Computed values

Calculations on the process Zn(SiCl3)Cl(g) + e⁻ → Zn(SiCl3)(g) + Cl⁺(g) + 2e⁻ with B2GP-PLYP-D3(BJ)//ωB97X-D3(BJ) (remark: not checked against measurements) yield a thermochemical threshold energy at 0 K of 17.30 eV.
With PBE0-D3(BJ)//ωB97X-D3(BJ), we obtain for the gas-phase dissociative electron attachment e⁻ + CH2NH2 → NH2CH + H⁻ (parent molecule: aminomethyl radical) (remark: not checked against measurements) a thermochemical threshold energy at 0 K of 2.67 eV.
With PBE0-D3(BJ)//ωB97X-D3(BJ), we obtain for the gas-phase dissociative ionization e⁻ + AlCl3(NMe3) → AlCl3⁺ + NMe3 + 2 e⁻ (remark: not checked against measurements) a thermochemical threshold energy at 0 K of 13.06 eV.
Calculations on the gas-phase dissociative ionization e⁻ + Y(EtCp)2 → Y(EtCp) + EtCp⁺ + 2 e⁻ with PBE0-D3(BJ)//ωB97X-D3(BJ) (remark: not checked against measurements; a ground state's spin is unsure) yield a thermochemical threshold energy at 0 K of 12.03 eV.
With PBE0-D3(BJ)//ωB97X-D3(BJ), we obtain for the gas-phase ion-pair process e⁻ + AsH2(CF3) → AsH2⁺ + CF3⁻ + e⁻ (remark: not checked against measurements) a thermochemical threshold energy at 0 K of 10.59 eV.
With ωB97M-V//ωB97X-D3(BJ), we obtain for the gas-phase dissociative ionization e⁻ + C6H5Br → C6H4Br⁺ (SMILES Brc1[c]cccc1) + H + 2 e⁻ (parent molecule: bromobenzene) a thermochemical threshold energy at 0 K of 13.30 eV.
With B2GP-PLYP-D3(BJ)//ωB97X-D3(BJ), we obtain for the gas-phase dissociative ionization e⁻ + SiMe2(OEt)2 → SiMe(OEt)2 + CH3⁺ + 2 e⁻ (remark: not checked against measurements) a thermochemical threshold energy at 0 K of 13.74 eV.
Calculations on the gas-phase dissociative ionization e⁻ + GeF4(SMe2) → GeF4 + Me2S⁺ + 2 e⁻ with r2SCAN-D4//ωB97X-D3(BJ) (remark: not checked against measurements) yield a thermochemical threshold energy at 0 K of 8.97 eV.
Calculations on the gas-phase dissociative ionization e⁻ + GeCp(OH) → GeCp + OH⁺ + 2 e⁻ with r2SCAN-D4//ωB97X-D3(BJ) (remark: not checked against measurements) yield a thermochemical threshold energy at 0 K of 17.24 eV.
Calculations on the gas-phase electron–CoBr2 collision process yielding the CoBr⁺ fragment ion, a neutral Br atom and 2 free electrons with B2GP-PLYP-D3(BJ)//ωB97X-D3(BJ) (remark: not checked against measurements) yield a thermochemical threshold energy at 0 K of 12.13 eV.
Calculations on the gas-phase dissociative electron attachment e⁻ + CH2CHO → HCO⁻ + CH2 (parent molecule: vinoxy radical) with PBE0-D3(BJ)//ωB97X-D3(BJ) (remark: not checked against measurements) yield a thermochemical threshold energy at 0 K of 4.07 eV.
Calculations on the gas-phase dissociative electron attachment e⁻ + SiMe2Br2 → SiMeBr2⁻ + CH3 with ωB97M-V//ωB97X-D3(BJ) (remark: not checked against measurements) yield a thermochemical threshold energy at 0 K of 1.48 eV.
With B2GP-PLYP-D3(BJ)//ωB97X-D3(BJ), we obtain for the process ZrCl2Br(g) + e⁻ → ZrClBr(g) + Cl⁺(g) + 2e⁻ (remark: not checked against measurements) a thermochemical threshold energy at 0 K of 18.16 eV.
With CCSD(T)//ωB97X-D3(BJ), we obtain for the gas-phase electron–TeOF4 collision process yielding the TeF4⁺ fragment ion, a neutral O atom and 2 free electrons (remark: not checked against measurements) a thermochemical threshold energy at 0 K of 14.18 eV.
With ωB97M-V//ωB97X-D3(BJ), we obtain for the gas-phase dissociative ionization e⁻ + WPhCl5 → WCl5 + Ph⁺ + 2 e⁻ (remark: not checked against measurements; far from the other functionals) a thermochemical threshold energy at 0 K of 9.34 eV.
With ωB97M-V//ωB97X-D3(BJ), we obtain for the gas-phase electron–SiH3(OAc) collision process yielding the SiH2(OAc)⁺ fragment ion, a neutral H atom and 2 free electrons (remark: not checked against measurements) a thermochemical threshold energy at 0 K of 9.87 eV.
With ωB97M-V//ωB97X-D3(BJ), we obtain for the gas-phase ion-pair formation e⁻ + AlCl3(py) → AlCl3⁻ + pyridine⁺ + e⁻ (py: pyridine) (remark: not checked against measurements) a thermochemical threshold energy at 0 K of 9.62 eV.
Calculations on the gas-phase ion-pair dissociation e⁻ + PF5 → PF4⁺ + F⁻ + e⁻ with r2SCAN-D4//ωB97X-D3(BJ) (remark: not checked against measurements) yield a thermochemical threshold energy at 0 K of 9.87 eV.
With r2SCAN-D4//ωB97X-D3(BJ), we obtain for the gas-phase dissociative electron attachment e⁻ + FeF(CO)3 → FeF(CO)2⁻ + CO (remark: not checked against measurements; a ground state's spin is unsure) a thermochemical threshold energy at 0 K of -1.20 eV.
With ωB97M-V//ωB97X-D3(BJ), we obtain for the gas-phase dissociative ionization e⁻ + SnCl4(py) → SnCl3(py) + Cl⁺ + 2 e⁻ (py: pyridine) (remark: not checked against measurements) a thermochemical threshold energy at 0 K of 16.38 eV.
With ωB97M-V//ωB97X-D3(BJ), we obtain for the gas-phase dissociative ionization e⁻ + tBuI → tBu⁺ + I + 2 e⁻ (parent molecule: tert-butyl iodide) a thermochemical threshold energy at 0 K of 8.83 eV.
Calculations on the gas-phase dissociative electron attachment e⁻ + Si(nPr)F3 → Si(nPr)F2⁻ + F with B2GP-PLYP-D3(BJ)//ωB97X-D3(BJ) (remark: not checked against measurements) yield a thermochemical threshold energy at 0 K of 5.44 eV.
Calculations on the gas-phase ion-pair formation e⁻ + Ru(O)H → RuH⁺ + O⁻ + e⁻ with B2GP-PLYP-D3(BJ)//ωB97X-D3(BJ) (remark: not checked against measurements; a ground state's spin is unsure) yield a thermochemical threshold energy at 0 K of 11.93 eV.
Calculations on the process HfClBr2(g) + e⁻ → HfBr2(g) + Cl⁺(g) + 2e⁻ with CCSD(T)//ωB97X-D3(BJ) (remark: not checked against measurements) yield a thermochemical threshold energy at 0 K of 18.01 eV.
With B2GP-PLYP-D3(BJ)//ωB97X-D3(BJ), we obtain for the process SiCl3(OAc)(g) + e⁻ → SiCl2(OAc)(g) + Cl⁺(g) + 2e⁻ (remark: not checked against measurements) a thermochemical threshold energy at 0 K of 17.58 eV.
With PBE0-D3(BJ)//ωB97X-D3(BJ), we obtain for the gas-phase dissociative ionization e⁻ + Zn(nBu) → Zn⁺ + nBu + 2 e⁻ (remark: not checked against measurements) a thermochemical threshold energy at 0 K of 9.79 eV.
Calculations on dissociative electron ionisation of an isolated SiH2(PH3) molecule into SiH2⁺, neutral PH3 and 2 outgoing electrons with ωB97M-V//ωB97X-D3(BJ) (remark: not checked against measurements) yield a thermochemical threshold energy at 0 K of 9.97 eV.
With r2SCAN-D4//ωB97X-D3(BJ), we obtain for the gas-phase dissociative ionization e⁻ + Ir(MeCp)(C4H6) → Ir(MeCp) + 1,3-C4H6⁺ + 2 e⁻ (ligand: butadiene) (remark: not checked against measurements) a thermochemical threshold energy at 0 K of 13.34 eV.
With CCSD(T)//ωB97X-D3(BJ), we obtain for the gas-phase dissociative ionization e⁻ + TeCl(OiPr) → Te(OiPr) + Cl⁺ + 2 e⁻ (remark: not checked against measurements) a thermochemical threshold energy at 0 K of 15.62 eV.
With ωB97M-V//ωB97X-D3(BJ), we obtain for the gas-phase ion-pair formation e⁻ + Ge(OMe)2 → Ge(OMe)⁺ + OCH3⁻ + e⁻ (remark: not checked against measurements) a thermochemical threshold energy at 0 K of 8.86 eV.
Calculations on the gas-phase dissociative ionization e⁻ + CFI2 → CI2 + F⁺ + 2 e⁻ with r2SCAN-D4//ωB97X-D3(BJ) (remark: not checked against measurements) yield a thermochemical threshold energy at 0 K of 21.98 eV.
Calculations on the gas-phase electron–TaF3Cl2 collision process yielding the TaF3Cl⁺ fragment ion, a neutral Cl atom and 2 free electrons with r2SCAN-D4//ωB97X-D3(BJ) (remark: not checked against measurements) yield a thermochemical threshold energy at 0 K of 11.69 eV.